At the r2SCAN meta-GGA level, an In atom (bonded to 7 O; to 6 O without the defect; 3.94 Å from the defect) at interstitial H (charge -1; as H on metal; nearest metals Zn at 1.7 Å, In at 1.9 Å, In at 3.1 Å, Zn at 3.2 Å and In at 3.2 Å) in a-In–Ga–Zn–O with cation ratio In:Ga:Zn = 4:1:1 (remark: such values missed their lab check, which had only other elements; a learned potential made the glass; usually not the lowest form at this charge) shows a C_Q(¹¹⁵In) of 86 MHz and a quadrupolar asymmetry parameter η$_Q$ of 0.74.
At the TASK level, a single O vacancy in the near-interface region of an amorphous SiO$_2$/($\bar{2}$01)-oriented β-Ga$_2$O$_3$ structure (at a depth of 0.4 Å in amorphous SiO$_2$ from interface 2, with 2 Ga and 1 Si nearest neighbors) (remark: one site in one model; the same calculation in HSE06 missed its lab check) shows a (+2/+1) trap energy level above the β-Ga$_2$O$_3$ valence band (E$_T$ − E$_V$) of 2.50 eV and a (+1/0) trap energy level above the β-Ga$_2$O$_3$ valence band (E$_T$ − E$_V$) of 3.09 eV.
According to optB86b-vdW on r²SCAN geometries, Ir diffusing by the vacancy mechanism in trigonal niobium nitride Nb$_2$N in No. 162 (substitutional on the Nb site, paired with a Nb vacancy, chemical potentials limited by the elemental phases or spontaneous vacancy formation, competing compounds neglected) (remark: the same calculation in r2SCAN missed its lab check; diffusion in real samples may be far faster) has an activation energy for diffusion including vacancy formation in the niobium-rich limit of 5.46 eV and an activation energy for diffusion including vacancy formation in the nitrogen-rich limit of 3.88 eV.
At the ωB97X-D3(BJ) level, the TS of the ligand exchange SnCl$_2$(g) + GeH$_4$(g) → SnHCl(g) + GeH$_3$Cl(g) (on the S = 0 spin surface) shows a Sn-Cl distance (breaking bond) of 2.57 Å, an order of the breaking tin-chlorine bond from Mayer analysis of 0.55, a Ge-H distance (breaking bond) of 1.89 Å, an order of the breaking germanium-hydrogen bond from Mayer analysis of 0.35, a d(Sn–H) of the forming bond of 1.86 Å and a Mayer bond index for the forming Sn-H bond of 0.56.
At the r²SCAN+rVV10 level, an AbC BcA-stacked parallel MgCl$_2$-on-SnS$_2$ heterobilayer (site letters run upward, cations lowercase and anions uppercase, layers constrained to equal in-plane lattice constants) (remark: not checked against measurements) shows a valence band maximum at 0.28 of the way from Γ to M relative to the upper vacuum level of -7.014 eV, a fraction of the VBM probability density in layer 1 from the bottom of 100 %, a fraction of the VBM probability density in layer 2 from the bottom of 0.00 %, a CBM at M vs. vacuum (top surface) of -5.082 eV, a contribution of layer 1 from the bottom to the conduction band minimum of 100 % and a contribution of layer 2 from the bottom to the conduction band minimum of 0.00 %.
At the harmonic transition-state theory on RPBE//rev-vdW-DF2 level, the transfer of one phosphorus atom from adsorbed MoP(PF$_3$) to the Mo/N-terminated β-Mo$_2$N(001) surface to leave adsorbed Mo(PF$_3$) (remark: the saddle has no imaginary mode on a rigid slab; the barrier may be too low, as DFT didn't follow the whole path) shows a log10(k$_1$/s⁻¹), forward step, T = 200 °C of 5.5, a log10(k$_1$/s⁻¹), forward step, T = 300 °C of 6.8, a log10(k$_1$/s⁻¹), forward step, T = 400 °C of 7.7 and a log₁₀(k_−1/s⁻¹), reverse step, per site with θ = 1 for each reacting adsorbate, T = 300 °C of 6.4.
According to HSE06 hybrid DFT, the vacancy-Cu pair (Va$_\text{Zn}$–Cu$_\text{Zn}$) in wurtzite OZn (total magnetic moment 3 μB for q = 0 and 2 μB for q = -1) (remark: a lower electronic state was found; the carrier changes its orbital on the way; such barriers missed their lab check, and real ones can be far lower) has an activation barrier for capture of an electron at charge 0, Marcus model of 0.39 eV and a hole capture barrier from Marcus theory (initial charge state -1) of 0.00 eV.
According to PBEsol on HSE06 geometries, interstitial Mn (Mn$_\text{i}$) in diamond-cubic Ge in No. 227 (at the measured lattice, charge +1, spin 2, about C3v symmetry, nucleus: Ge with 4 Ge at 2.45 Å, 4.91 Å from the atom with the most spin) has a net unpaired spin inside the atomic Voronoi polyhedron of 0.003 electrons.
According to r2SCAN meta-GGA, interstitial Ga (Ga$_\text{i}$) in theta-Al$_2$O$_3$ (ground-state configuration along the migration path) (remark: a rival form or path lies close; not checked against measurements) has a relaxation volume of the defect with charge +3, electron chemical potential at the VBM of 15.0 Å³ and a relaxation volume at charge +3, Fermi level at the bottom of the conduction band of 36.5 Å³.
According to PBEsol on r²SCAN geometries, Na on Ti's site in amorphous TiB2 (mean over sites) (remark: not checked against measurements; a learned potential made the glass; sites were chosen for an easy hop of the host's atom) has a binding energy of the solute–V_Ti pair at neighbouring sites (positive = bound) of 0.21 eV.
At the rev-vdW-DF2 with HSE06 band edges level, Ge on the Mg site (Ge$_\text{Mg}$) in cubic ordered Mg$_{0.125}$Zn$_{0.875}$Se in No. 216 (ordered alloy, elemental reference states for all atomic chemical potentials) (remark: not checked against measurements) shows a formation energy ΔE$_f$ with the Fermi level at the center of the bandgap of 2.95 eV and a defect charge state q (E$_F$ at midgap) of 1 e.
At the r²SCAN+rVV10//rev-vdW-DF2 level, CH$_3$OH* dissociation to CH$_2$OH* and H* on the Rh(211) surface at a Cp precoverage of 1.7 nm⁻² (simulation cell of 1.78 nm² in the surface plane) (remark: the same calculation in rev-vdW-DF2 missed its lab check on clean surfaces' barriers; the search may have missed a lower arrangement of the layer; any barrier to entering the layer is left out; the slab's lower magnetic state isn't used) shows an E$_{TS}$ relative to the gas-phase reactant of -0.39 eV.
According to r²SCAN+rVV10, the reaction Si-CH3 + HBr → Si-Br + CH4 of one molecule with one Si-CH3 bond in porous carbon-doped oxide (SiCOH) with a methyl-to-silicon ratio of 2:3 (Si$_{27}$C$_{18}$O$_{45}$H$_{54}$ supercell) (for one 1.84 Å Si–C bond selected for low product energy, attacked Si coordinated by 3 O and 1 C, leaving C by 3 H and 1 Si, at 110°, 111° and 111° to the breaking bond) (remark: this method missed its lab check on reaction energies; the glass is a bond-switching model) has an E$_{products}$ − E$_{reactants}$ (free molecule and empty glass as reactants, byproduct removed to the gas phase) of -1.05 eV.
According to harmonic transition-state theory on optB88-vdW//rev-vdW-DF2, CH$_3$O* dissociation to CH$_3$* + O* on the (110) face of Al-terminated D0₂₃ (ZrAl3-type) ZrAl$_3$ (remark: the same calculation in rev-vdW-DF2 missed its lab check on barriers) has a log10(k$_1$/s⁻¹), forward step, T = 200 °C of 1.3, a log10(k$_1$/s⁻¹), forward step, T = 300 °C of 3.5, a log10(k$_1$/s⁻¹), forward step, T = 400 °C of 5.1 and a log₁₀(k_−1/s⁻¹), reverse step, per site with θ = 1 for each reacting adsorbate, T = 300 °C of -6.9.
According to optB88-vdW//rev-vdW-DF2, the reaction C2* → 2 C* on Al/Co-terminated CoAl(110) precovered with 3.3 I per nm² (simulation cell of 0.91 nm² in the surface plane) (remark: the same calculation in rev-vdW-DF2 missed its lab check on clean surfaces' barriers; the barrier may be too high, as the path starts above the reactants' lowest state; the saddle has no imaginary mode on a rigid slab; the surface itself rearranges) has an E$_{TS}$ − E$_{IS}$, with the adsorbed reactant as initial state of 1.98 eV, an activation energy of the reverse reaction from the separately adsorbed products of 2.04 eV and a TS energy shift, covered minus clean surface, gas-referenced of 0.58 eV.
At the r²SCAN+rVV10//rev-vdW-DF2 level, the elementary step SiH$_3$Cl* → SiH$_2$Cl* + H* on the Si-precovered (15.8 per nm²) Si-terminated PtSi(011) surface, axes b < a < c (simulation cell of 1.58 nm² in the surface plane) (remark: the same calculation in rev-vdW-DF2 missed its lab check on clean surfaces' barriers; the search may have missed a lower arrangement of the layer; the clean surface was searched harder than the layer) shows a TS energy shift, covered minus clean surface, gas-referenced of 0.27 eV.
According to RPBE//r²SCAN+rVV10, the removal of one surface atom as SiO(g) on restructured C54 TiSi$_2$(001) with 15.3 O nm⁻² adsorbed on the initially bare surface (lateral cell area of 1.57 nm²) (remark: not checked against measurements; a rebuilt layer, which a real surface needn't reach; an upper bound; r2SCAN+rVV10's magnetism here may be an artefact) has a lowest-energy removal cost among the sites examined, any ligands taken off the surface of 4.11 eV.
At the r²SCAN+rVV10 level, the etch step *NH + HCl(g) → Cl (on 1 Ga) + *NH-H (HCl splitting its H-Cl bond) on GaN(10-10), with one F on each top Ga and one H on each top N (0.99 nm² cell) (remark: the product has a lower form; charges from the smooth valence density) shows a total QTAIM charge of the gas-derived atoms with the reaction products adsorbed of -0.09 e.
At the r2SCAN meta-GGA level, an O atom (bonded to 3 Ga; 2.86 Å from the defect) at an O vacancy holding one H (charge -1; as H on metal; the missing O was bonded to 3 Ga; nearest metals Ga at 2.0 Å, Ga at 2.0 Å, Ga at 2.6 Å, Ga at 2.7 Å and Ga at 3.0 Å) in amorphous Ga2O3 (remark: not checked against measurements; a learned potential made the glass; metals trap two of the electrons; without the cell's charged background, about 0.2 eV higher per unit of positive charge; with the core hole its sign may differ) shows an O 1s binding energy shift without final-state effects, relative to the O average in the defect-free film of -0.03 eV and an initial-state O 1s core-level binding energy shift relative to the same atom in the defect-free structure of -0.33 eV.
At the DD-RSH-CAM level, Pb on Mg's site in rutile MgF2 in P42/mnm (remark: a charge may not be stable) shows a zero-phonon line for electron capture in charge state +1 of 8.19 eV, an E$_{rel}$ (e⁻ capture at q = +1) of 2.17 eV, an average vibrational quantum for electron capture by a centre of charge +1 of 67 meV, a lower bound on the Huang–Rhys factor S for electron capture in charge state +1 of 32.5, a configuration-coordinate crossing-point barrier for electron capture by the +1 charge state of 4.17 eV and an emission peak energy for radiative electron capture in charge state +1 of 6.02 eV.
According to RPBE//r²SCAN+rVV10, the removal of one surface atom as CH4(g) on 4H-SiC(000$\bar{1}$) slab whose top C atoms each carry one H, after adsorbing 2.0 H per nm² (lateral cell area of 0.98 nm²) (remark: not checked against measurements; a rebuilt layer, which a real surface needn't reach; an upper bound; on the hexagonally stacked one of this polytype's two terraces) has a lowest-energy removal cost among the sites examined, any ligands taken off the surface of 1.66 eV.
According to LC-ωPBE-D3(BJ)/SMD//B3LYP-D4, aqueous-phase Al–N bond scission in the AlN cluster model Al(OH)$_2$(H$_2$O)-NHAl(OH)$_2$(H$_2$O) by CH3COOH (3 extra explicit H2O, [etchant] = 1 M, incoming ligand coordinates to the metal first) (remark: this method missed its lab check; rough, as its top isn't a saddle; the metal has fewer neighbors than in many solids, so may react far more easily than its film; the metal may hold too few waters; ωB97M-V's barriers on metals are below measured ones; forms with a further bridge, which can be much lower, were left out) has a lg(k/s⁻¹) per bond from Eyring theory at 25 °C and c(etchant) = 1 mol/L of 3.4.
According to r2SCAN meta-GGA, an O atom (bonded to 4 Zn; 2.86 Å from the defect) at an O vacancy with one H 4.0 Å away (charge -1; as H on metal; the missing O was bonded to 1 In, 1 Ga and 1 Zn; the metals nearest to the vacant site are Ga at 1.4 Å, In at 1.7 Å, Zn at 2.2 Å, Zn at 3.3 Å and In at 3.5 Å) in amorphous InGaZnO$_4$ (remark: such values missed their lab check; a learned potential made the glass; metals trap two of the electrons, and in HSE06 such forms are almost never as stable as charge +1) has a ¹⁷O quadrupolar coupling constant C_Q of 2.40 MHz and a quadrupolar asymmetry parameter η$_Q$ of 0.35.
According to r2SCAN meta-GGA, a Zn atom (bonded to 5 O; 3.65 Å from the defect) at an O vacancy with one H 2.8 Å away (charge -1; as H on metal; the missing O was bonded to 2 In, 1 Ga and 1 Zn; the metals nearest to the vacant site are In at 1.5 Å, In at 2.1 Å, Zn at 2.2 Å, Ga at 2.2 Å and Ga at 3.4 Å) in a-In–Ga–Zn–O with cation ratio In:Ga:Zn = 3:1:2 (remark: not checked against measurements; a learned potential made the glass; metals trap two of the electrons, and in HSE06 such forms are almost never as stable as charge +1; without the cell's charged background, about 0.2 eV higher per unit of positive charge; with the core hole its sign may differ) has a Zn 1s binding energy shift without final-state effects, relative to the Zn average in the defect-free film of -0.25 eV and an initial-state Zn 1s core-level binding energy shift relative to the same atom in the defect-free structure of 0.08 eV.